DFT results

clean (001) surface of C54-type TiSi2, reaction Ru(tmm)(CO)3 → Ru(tmm)(CO)2* + CO* (Ru(tmm)(CO)3 = tricarbonyl(trimethylenemethane)ruthenium) at a full inhibitor layer of 3-hexyne (bound by hexyne → C6H9* + H*; 2.6 per nm²), less one molecule per cell,, surface cell area 1.57 nm², p = 10 Pa by transition-state theory on r2SCAN+rVV10 (remark: not checked against measurements; other bonds change too; the slab has a lower form; with estimated vibrations) → lg(k_rev/s⁻¹), T = 250 °C 9.2
cyclo-C(CH2CH3)CH2CH2CH2CH2 adsorbed on Mo(110) by r2SCAN+rVV10//rev-vdW-DF2 (remark: the same calculation in rev-vdW-DF2 missed its lab check) → E_f (vs. CH4(g), H2(g)) 4.78 eV
HZO (Pc), V(O)–V(O), alloy with ordered site occupancies, energetically preferred defect structure taken separately for each charge by DD-r2SCAN (remark: the supercell may bias an open shell's anisotropy; not checked against measurements) → strain derivative of the defect formation energy, dE_f/dε, for biaxial tension in the (001) plane, q = +1, EF at the VBM 51 meV/%, strain derivative of the defect formation energy under uniaxial tension along [100], charge state +1, Fermi level at the VBM -7 meV/%
amorphous Ga2O3 with one O atom replaced by Cl, at the position of a host O atom formerly bound to Ga (1.79 Å), Ga (1.86 Å) and Ga (1.98 Å) by HISS (remark: a learned potential made the glass; not checked against measurements; one site in one model; the ion has left its site, so it's more like an interstitial near a neutral vacancy; includes a lasting rearrangement of the glass) → (+1/−1) level's depth below the conduction band minimum 0.66 eV
pristine Ru(0001) slab, band of the symmetric C-H stretch of CH3 bonded to N (4 modes per cell) at the reacting site after the step Hf(NMe2)4 → Hf(NMe2)3* + NMe2*, simulation cell of 1.0 nm² by DFT (PBEsol) (remark: the product may have lower forms) → mean internuclear distance r of the bonds taking part in the stretch 1.117 Å
α-aluminum oxide (R-3c), H(i)–O(i), charge -1, C1 symmetry, atom: the defect's H, with 1 O as neighbours by r2SCAN meta-GGA → Einstein frequency along the stiffest axis (all other atoms fixed) 2954 1/cm, middle principal Einstein frequency of the atom with the rest of the lattice held fixed 1228 1/cm, lowest vibrational wavenumber from the single-atom partial Hessian (all other atoms frozen) 920 1/cm
Y-doped polar orthorhombic ZrO2 (Pca2₁) with Y on 6.25% of cation sites and charge-compensating vacancies on 1.56% of O sites, (111)-oriented film at -3% epitaxial strain, biaxial, one Zr30Y2O63 special quasirandom structure, uniform switching through the Pbcm phase, oxygen ions passing through the cation planes by r2SCAN+rVV10 → average displacement of the anions with respect to the cations 0.713 Å, mean effective charge of an anion over its switching displacement -2.00 e
O-doped wurtzite GaN with O on 6.25% of anion sites and charge-compensating vacancies on 2.08% of cation sites, monodomain state, Ga47N45O3 cell at its equilibrium lattice parameters by HSE06 hybrid DFT (remark: not checked against measurements) → elastic stiffness coefficient c11 (Voigt notation) 350 GPa, elastic stiffness coefficient c12 (Voigt notation) 128 GPa, elastic stiffness coefficient c13 (Voigt notation) 94 GPa, elastic stiffness coefficient c33 (Voigt notation) 378 GPa, elastic stiffness coefficient c44 (Voigt notation) 95 GPa
amorphous InGaZnO4 (cooled at 3 K/ps), O atom (bonded to 3 In; 3.73 Å from the defect) at interstitial H (charge -1; as H on metal; nearest metals In at 1.8 Å, Zn at 1.9 Å, Zn at 2.1 Å, Zn at 2.3 Å and In at 3.2 Å) by LAK on r2SCAN geometries (remark: such values missed their lab check; a learned potential made the glass; usually not the lowest form at this charge; includes a lasting rearrangement of the glass; the sign means little, as η is near 1) → ¹⁷O quadrupolar coupling constant C_Q -1.59 MHz
CaF2(111), reaction Ca(hfac)* + F* → Ca vacancy + CaF(hfac)(g) at a top Ca atom (originally bonded to 7 F), cell area 1.52 nm² by RPBE//r2SCAN+rVV10 (remark: not checked against measurements) → desorption energy (E_des) of the etch product 2.98 eV
gaseous Al(NMe2)3 by HSE06-D3(BJ)//r2SCAN+rVV10 (remark: only r2SCAN+rVV10 has a lab check's verdict) → dimerization energy per dimer, negative if bound -2.09 eV
gas-phase dissociation Si(iPr)F2 → SiF2 + iPr by B2GP-PLYP-D3(BJ)//ωB97X-D3(BJ) (remark: not checked against measurements) → bond dissociation energy D_0 1.49 eV
CH3C(CH3)N(a) → CH3C(CH2)N(a) + H(a) on the Si-terminated (110) face of Mo3Si by RPBE//rev-vdW-DF2 → reaction barrier measured from the adsorbed reactant 1.22 eV
cleavage of the Si–N bond in the silicon nitride model cluster Si(OH)3-N(SiH3)2 by aqueous OH⁻ in the presence of N(CH3)4⁺, associative reaction path, 1 M etchant as a preformed complex, 3 added explicit waters by r2SCAN-D4/SMD//B3LYP-D4 (remark: this method missed its lab check; the change with temperature is unreliable; ωB97M-V's Si-N barriers are far below those from measured etch rates) → log10 of the Eyring rate constant per bond (s⁻¹) at 80 °C and 1 M preassociated etchant 2.8
Al vacancy on Al-terminated L12 Al3Sc(110), unreconstructed surface, lowest-energy termination by r2SCAN meta-GGA (remark: not checked against measurements) → Vineyard frequency prefactor, [001] crossing hop 10 THz, imaginary frequency at the top of the migration barrier across [001], given as a positive number 4.3 THz
a Si dangling bond (backed by two N and one O) near the interface of Si4O5N2 on Si(001), 4.1 Å into the amorphous Si4O5N2 from interface 1, total charge 0, reaction: Si-Cl + H2O → Si-OH + HCl by HISS (remark: one path at one site in one model; an end point may not be fully relaxed; the path dips below its start; not checked against measurements) → Ea (forward) 0.78 eV, ΔE = E_final − E_initial -0.06 eV
Sc_Al + O_N complex at the (21-30)-plane 180° domain wall in wurtzite AlN, IDB* structure, kink-kink separation 2.5 cells, kink-mediated wall motion using the existing kinks, charge q = +1, defect at (0.333, 0.667, 0) + (0.333, 0.667, 0.5) in nonpolar-parent fractional coordinates, areal density 1/(82 Å²) on the wall by r2SCAN on r2SCAN+rVV10 geometries (remark: not checked against measurements) → energy barrier for moving the defect-free domain wall over the same wall area 1.027 eV
reaction Ni(CO)2(PH3)(g) + e⁻ → Ni(CO)(PH3)⁺(g) + CO(g) + 2e⁻ by r2SCAN-D4//ωB97X-D3(BJ) (remark: not checked against measurements; the double hybrid and the other functionals disagree) → thermochemical threshold at 0 K 9.15 eV
surface La vacancy on La-terminated Al2La(331) (C15 structure), unreconstructed surface, lowest-energy termination by r2SCAN meta-GGA (remark: not checked against measurements; this ideal face wouldn't be stable in equilibrium) → ν0 along [-110] from the Vineyard formula 7.3 THz, magnitude of the imaginary frequency at the saddle point, along [-110] 1.3 THz
HNEtMe adsorbed on bare W(110), coverage 0.88 per nm², intact by r2SCAN+rVV10 → Bader charge on the adsorbate (net, positive for electron loss) 0.01 e, change in work function on adsorption (ΔΦ) -1.09 eV
aqueous Si-Ge scission with OH⁻ as the etching species (SiH2(OH)-Ge(GeH3)3 cluster for SiGe), 3 additional explicit water molecules, 1 M etchant, direct pathway without an adduct, not the lowest path found by PBE0-D3(BJ)/SMD//B3LYP-D4 (remark: this method missed its lab check; ωB97M-V's barriers for Ge and SiGe are far above those from measured etch rates) → Gibbs free energy barrier at 25 °C (largest rise from the reactants or any preceding minimum) 66.0 kJ/mol
gas-phase reaction Ge(NMe2)3(OH) → Ge(NMe2)2(OH) + NMe2 by a collision-limit estimate on ωB97M-V//PBE0-D3(BJ) (remark: not checked against measurements) → upper limit of log10 k∞ (k∞ in s⁻¹) at 200 °C -13.5, upper limit of log10 k∞ (k∞ in s⁻¹) at 300 °C -7.6, upper limit of log10 k∞ (k∞ in s⁻¹) at 400 °C -3.4
reaction Al(EtCp)* → Al* + (EtCp)* on Al/Ni-terminated NiAl(110) by harmonic transition-state theory on RPBE//rev-vdW-DF2 → log10 of the forward rate coefficient in s⁻¹ at 200 °C -11.3, log10 of the forward rate coefficient in s⁻¹ at 300 °C -7.0, log10 of the forward rate coefficient in s⁻¹ at 400 °C -4.0, log10 of the reverse rate constant in s⁻¹ at 300 °C, per site at unit coverages 10.2, log10 of the reactive sticking probability at 300 °C -11.0
α-cristobalite SiO2(101) with 4.9 single silanols per nm², band of the Si-O stretch of OH bonded to Si (mixed with the motion of the slab's own bonds; one mode per cell) at the reacting site before the step O-SiH2I* + H2O → O-SiH2(OH)* + HI (earlier: SiH2I2 binds at O-H and loses I as HI), 1.6 nm² cell by r2SCAN+rVV10 (remark: not checked against measurements) → IR intensity per cell with the field normal to the surface 47 km/mol
amorphous Ta2O5 with 4.7 OH/nm², reaction SiMe3(NMe2) → SiMe3* + NMe2* (SiMe3(NMe2) = (dimethylamino)trimethylsilane), supercell area of 1.27 nm² by HSE06-D3(BJ)//r2SCAN+rVV10 (remark: r2SCAN+rVV10 missed its lab check on barriers; one patch of a glass that a learned potential made; the slab has a lower form) → activation barrier from the adsorbed state 0.93 eV, ETS relative to the separated reactants -0.50 eV
the Si adatom on Si/Ta-terminated CuAl2-type Ta2Si(110), ideal cut, lowest-energy termination by DFT (PBEsol) (remark: not checked against measurements; this ideal face wouldn't be stable in equilibrium) → E_f,eff (300 °C, stoichiometric bulk reference) 0.14 eV
WBr4 surface species on an WSi2(112) slab (tetragonal, Si-terminated) by rev-vdW-DF2 (remark: this method missed its lab check; the surface itself rearranges) → binding energy to the surface (negative if bound) -3.27 eV, E_form (ref. W(s), HBr(g), H2(g)) -3.36 eV
A-type lanthana, V(La)–V(O), charge -2, spin 1/2, on the O site with 4 La at a mean 2.39 Å, about Cs symmetry, nucleus: La with 7 O at 2.37 to 2.73 Å, 6.17 Å from the atom with the most spin by DD-PBE0 on HSE06 geometries (remark: the isotropic part lacks core polarization) → isotropic HFCC for lanthanum-139 20.7 MHz, b(¹³⁹La) (A∥ = a_iso + 2b) 2.01 MHz
SiOBr⁻ formation by electron attachment to gas-phase SiOFBr with loss of a neutral fluorine atom by B2GP-PLYP-D3(BJ)//ωB97X-D3(BJ) (remark: not checked against measurements) → thermochemical threshold at 0 K 2.81 eV
the reaction Ir(cod)* + O* → Ir* + cyclo[CH(O)CH2CH2CHCHCH2CH2CH]* on Ir(111), cod: 1,5-cyclooctadiene by r2SCAN+rVV10//rev-vdW-DF2 (remark: the same calculation in rev-vdW-DF2 missed its lab check; only an estimate, as no saddle converged) → activation energy relative to the separately adsorbed reactants 3.15 eV
the gas-phase abstraction Si(CH3)3(N(CH3)2) + CH3 → Si(CH3)3(N(CH2)(CH3)) + CH4 by transition-state theory with Eckart tunneling on ωB97M-V//ωB97X-D3(BJ) → decadic logarithm of the fraction of reactive collisions in the infinite-pressure limit at 100 °C -8.0, decadic logarithm of the fraction of reactive collisions in the infinite-pressure limit at 200 °C -7.2, decadic logarithm of the fraction of reactive collisions in the infinite-pressure limit at 300 °C -6.6, decadic logarithm of the fraction of reactive collisions in the infinite-pressure limit at 400 °C -6.2
gas-phase dissociative ionization e⁻ + Ta(SiMe3)F4 → Ta(SiMe3)F3 + F⁺ + 2 e⁻ by B2GP-PLYP-D3(BJ)//ωB97X-D3(BJ) (remark: not checked against measurements) → thermochemical threshold at 0 K 23.52 eV